normal-density amorphous SiO2 generated by bond switching, one N2 molecule, bottleneck of one cell, ring = 7 Si + 7 O, d(bottleneck center–nearest atom) = 2.38 Å in the unperturbed host, guest–host d_min = 2.53 Å for N···O by r2SCAN+rVV10 (remark: the glass is a bond-switching model) -> jump distance 4.1 Å, max net atomic shift over the hop (glass atoms only) 0.3 Å, single-jump E_a from the less stable side (coarser settings) 0.36 eV, saddle-point energy of that single hop relative to its lower-energy endpoint (lower-precision settings) 0.45 eV
the gas-phase protolysis Si(CH3)3(N(CH3)2) + CH3OH → Si(CH3)3(OCH3) + HN(CH3)2 by ωB97X-D3(BJ) -> activation entropy at 298 K and 1 bar relative to the separated reactants on the singlet surface -177.8 J/(mol K), zero-point energy correction to the activation enthalpy from separated reactants (singlet pathway) -0.8 kJ mol⁻¹
Si2ON2 (Cmc21, No. 36), Ir_{Si} center, Δμ_i = 0 for all elements, relative to the elemental phases by HSE06 (remark: a hybrid suits this metal reservoir poorly; not checked against measurements) -> defect formation energy E^f for a mid-gap Fermi level 8.41 eV, defect charge state q (E_F at midgap) 0.00 e, charge-state +1 formation energy (E_F at the VB maximum) 6.45 eV, charge-state 0 formation energy (E_F at the VB maximum) 8.41 eV, charge-state -1 formation energy (E_F at the VB maximum) 11.72 eV, charge-state -2 formation energy (E_F at the VB maximum) 16.22 eV
monoclinic (P21/c) ZrO2 where Y and Sc occupy 3.12% and 3.12% of the cation sites and compensating vacancies occupy 1.56% of the O sites, 0 GPa, Zr30YScO63 quasirandom supercell, single configuration by LDA (remark: not checked against measurements) -> ⟨ε_∞⟩ 5.22
C (Fd-3m), in tension along [111], other stresses relaxed by PBEsol (remark: not checked against measurements) -> engineering strain corresponding to the ideal tensile strength 13.8 %
a 6-atom Ir cluster on monolayer MoSe2, unreacted with the surface by PBEsol (remark: the same calculation in r2SCAN+rVV10 missed its lab check) -> energy of the heaped or upright form less the flat-lying form -1.47 eV
amorphous HfO2 with a surface OH density of 6.7 nm⁻², surface Hf atom (bonded to 6 O, and to O of the adsorbate; 3.2 Å below the adsorbate-free surface's top heavy atom) beside intact adsorbed AlMe2(OiPr), coverage = 0.84/nm2 by HSE06 ΔSCF on r2SCAN+rVV10 geometries (remark: its lab check passed, but had no case like this; one small patch, and a learned potential made the glass; its calibration, in a metal, may not carry over; less sure for a transition metal in a compound) -> Hf 4f7/2 binding energy (referenced to the vacuum level of the adsorbate-free surface, calibrated to one measured line) 20.85 eV
amorphous RuO2 film on Ru(0001) bearing 3.8 OH/nm² (model of the native oxide on Ru), reaction [C2H3O2]* + HfCl4 → Cl* + [C2H3O2]HfCl3* at a full inhibitor layer of acetic acid (bound by AcOH + OH* → C2H3O2* + H2O; 3.8 per nm²), 1.57 nm² surface unit cell by optB88-vdW//r2SCAN+rVV10 (remark: not checked against measurements; from a constrained structure, not a true saddle; its electronic state is in doubt; one patch of a glass that a learned potential made) -> TS energy relative to separated reactants 0.11 eV, activation barrier relative to the adsorbed state 1.99 eV
W(110) (clean surface), reaction [CH3S]* + HfCp(NMe2)3 → NMe2* + [CH3S]Hf(C5H5)(NMe2)2 (HfCp(NMe2)3 = (cyclopentadienyl)tris(dimethylamido)hafnium) at a full inhibitor layer of methanethiol (bound by MeSH → CH3S* + ½ H2; 8.1 per nm²), less one molecule per cell,, in-plane cell area 1.48 nm², pressure of the gas 10 Pa by transition-state theory on rev-vdW-DF2//r2SCAN+rVV10 (remark: not checked against measurements; from a constrained structure, not a true saddle; its electronic state is in doubt; the reference layer relaxed to a lower form; with estimated vibrations) -> common logarithm of the forward reaction rate coefficient (per second, from the adsorbed state) at 250 °C -42.1
Mo(110), with half a layer of O in threefold hollows (2×1), surface Mo atom (bonded to O and 10 Mo, and to Cl of the adsorbate; 1.1 Å below the adsorbate-free surface's top heavy atom) beside reacted AlMe2Cl (split into CH3AlCl (on Mo and O) and CH3 (on Mo)), coverage 0.89 per nm² by r2SCAN+rVV10 (remark: other products may be lower) -> d(Mo–O) 2.30 Å, shortest Mo–Mo bond length 2.56 Å, maximum bond distance r_max(Mo–Mo) 3.23 Å, length of the Mo-Cl bond to the adsorbed species 2.78 Å
Si(111):Cl with a single Cl on every topmost Si atom, surface Si atom (bonded to Cl and 3 Si; 2.1 Å below the surface's top heavy atom; one of 9 alike) by r2SCAN ΔSCF on r2SCAN+rVV10 geometries -> vacuum-referenced Si 2p3/2 core-level binding energy calibrated against one experimental peak 105.86 eV, Si 2p3/2 chemical shift referenced to the substrate's own Si 2p3/2 line 0.79 eV, initial-state term of ΔE_B(Si 2p3/2) relative to the substrate line 0.54 eV, final-state contribution to the Si 2p3/2 core-level shift relative to the substrate peak 0.25 eV
am-InGaZnO4, In atom (neighbours O at 2.05, 2.07, 2.25, 2.41 and 2.53 Å; nearest metal In at 3.34 Å; 1.97 Å from the defect) at an O vacancy (charge +1; the missing O was bonded to 2 In and 1 Ga; nearest metals In at 1.9 Å, In at 2.0 Å, Ga at 2.6 Å, Ga at 2.7 Å and In at 3.5 Å) by HSE06 on r2SCAN geometries (remark: a learned potential made the glass) -> integrated s spin density within the atom's PAW sphere 0.061 electrons, p contribution to the atom's net spin in its projector augmented-wave (PAW) sphere 0.051 electrons, atomic d spin population ρ_d within the PAW radius 0.010 electrons
NH2/NH-terminated β-Si3N4(0001) (6.0 NH2 nm⁻², 6.0 NH nm⁻²), reaction N-HfCl2(NH2)* + NH3 → N-HfCl(NH2)2* + HCl (co-reactant's ligand exchange; following N-H* + HfCl4 → N-HfCl3* + HCl and then N-HfCl3* + NH3 → N-HfCl2(NH2)* + HCl; the grafted Hf is bonded to one N and three NH2 of the surface), surface cell area 1.50 nm² by rev-vdW-DF2//r2SCAN+rVV10 (remark: r2SCAN+rVV10 missed its lab check on barriers) -> activation barrier relative to an intermediate 1.13 eV, transition state energy with respect to the isolated reactants 0.48 eV, E_b,rev referenced to the adsorbed products 0.89 eV, overall energy barrier including desorption (largest rise from any state to a later one) 1.91 eV
stack of MoS2, WS2 and WS2 (bottom to top) in AbA BcB CaC stacking, bottom-up stacking notation, uppercase anions, strained into a commensurate 1×1 cell by r2SCAN+rVV10 (remark: not checked against measurements) -> E_v(Γ) vs. top-surface vacuum level -5.465 eV, fraction of the VBM probability density in layer 1 from the bottom 11 %, fraction of the VBM probability density in layer 2 from the bottom 58 %, fraction of the VBM probability density in layer 3 from the bottom 31 %, K-point conduction-band minimum (CBM) measured from the upper-surface vacuum level -4.467 eV, layer-resolved CBM weight (layer 1, numbered bottom to top) 100 %
theta-Al2O3 (C2/m, No. 12), Vac_{O} center, charge -1, spin 1/2, on the O site with 3 Al at a mean 1.79 Å, about Cs symmetry, nucleus: O with 3 Al at 1.75 to 1.90 Å, 1.9 Å from the atom with the most spin, mean of 2 alike by DD-PBE0 on HSE06 geometries -> isotropic ¹⁷O hyperfine constant A_iso -39.6 MHz, ¹⁷O axial hyperfine parameter b with A∥ = a + 2b -3.74 MHz, nuclear quadrupole coupling constant of ¹⁷O 2.75 MHz, net spin within the atom's Voronoi cell 0.030 electrons
amorphous indium gallium zinc oxide with an atomic ratio of In:Ga:Zn = 5:1:6, Zn atom (bonded to 4 O; 3.81 Å from the defect) at an O vacancy holding one H (charge -1; as H on metal; the missing O was bonded to 2 In and 2 Zn; nearest metals Zn at 1.9 Å, In at 2.1 Å, In at 2.1 Å, Zn at 2.5 Å and In at 3.2 Å) by LAK on r2SCAN geometries (remark: such values missed their lab check; a learned potential made the glass; it may ionize in a larger cell; metals trap two of the electrons, and in HSE06 such forms are almost never as stable as charge +1; the sign means little, as η is near 1) -> ⁶⁷Zn quadrupolar coupling constant C_Q -22.6 MHz
zinc blende AlN co-doped with 8.33% Mg and 8.33% Zr on the cation sites, 0 GPa, Al40Mg4Zr4N48 quasirandom supercell, single configuration by r2SCAN+rVV10 -> effective coordination number of Al 4.0, average length of bonds to Al 1.899 Å, effective coordination number of Zr 4.0, average length of bonds to Zr 2.049 Å, effective coordination number of Mg 4.0, average length of bonds to Mg 2.054 Å
the aqueous cleavage of the Si-N bond of Si(OH)3-NH2 (a cluster model of silicon nitride) by H3PO4, 2 further explicit waters, etchant at 1 mol/L, associative path by PBE0-D3(BJ)/SMD//B3LYP-D4 (remark: this method missed its lab check; ωB97M-V's Si-N barriers are far below those from measured etch rates) -> Gibbs free energy barrier at 25 °C (largest rise from the reactants or any preceding minimum) 27.2 kJ mol⁻¹, common logarithm of the transition-state theory (TST) rate per bond per second in 1 molar etchant at 25 °C 8.0
chlorine adatom on the (111) surface of iridium by rev-vdW-DF2 (remark: this method missed its lab check on binding energies) -> ΔG of adsorption at 200 °C and a pressure of 10 Pa, harmonic adsorbate model -2.22 eV, ΔG of adsorption at 300 °C and a pressure of 10 Pa, harmonic adsorbate model -2.01 eV, ΔG of adsorption at 400 °C and a pressure of 10 Pa, harmonic adsorbate model -1.80 eV
gas-phase reaction LaCl3(OH2) → LaCl3 + H2O by a collision-limit estimate on PBE0-D3(BJ) (remark: not checked against measurements) -> log10 of an upper bound on the high-pressure rate constant in s⁻¹ at 200 °C 6.6, log10 of an upper bound on the high-pressure rate constant in s⁻¹ at 300 °C 8.3, log10 of an upper bound on the high-pressure rate constant in s⁻¹ at 400 °C 9.5
LaFe4P12 (Im-3), r2SCAN structure by r2SCAN with spin–orbit coupling -> ρ₀λ product (constant mean free path approximation) 36.2 ×10⁻¹⁶ Ω m²
amorphous In-Ga-Zn oxide (In:Ga:Zn = 10:1:1), O atom (bonded to 3 In and 1 Zn; 3.40 Å from the defect) at an O vacancy (charge +2; the missing O was bonded to 3 In; nearest metals In at 2.1 Å, In at 2.3 Å, In at 2.5 Å, In at 2.9 Å and In at 3.4 Å) by r²SCAN (remark: not checked against measurements; a learned potential made the glass; without the cell's charged background, about 0.2 eV higher per unit of positive charge; with the core hole its sign may differ) -> O 1s binding energy shift in the initial-state approximation, relative to the O mean in the pristine film 0.75 eV, initial-state contribution to the O 1s binding energy shift, referenced to the same atom with no defect present 0.08 eV
first transition state in the aqueous cleavage of the Zr-O bond of Zr(OH)3-OZr(OH)3 (a cluster model of ZrO2) by H2O2 (keeping its O-O bond), 3 further explicit waters, etchant at 1 mol/L, a path on which the metal first binds the new group; at this point: Zr-O forms by B3LYP-D4/C-PCM -> Zr–O_LG distance (LG: leaving group) 1.978 Å, unsigned wavenumber of the imaginary mode 85 cm^-1, bond-forming Zr–O distance 3.189 Å, angle between the forming bond and the leaving-group bond 73 deg
Σ3 (112)[1-10] symmetric tilt CSL boundary in CsCl-type RhAl with Rh substituted by Ta, solute at the Rh site with the most free volume, 1 atom per 0.87 nm² by r²SCAN (remark: not checked against measurements) -> solute binding energy relative to a substitutional site in bulk RhAl, negative if bound -1.19 eV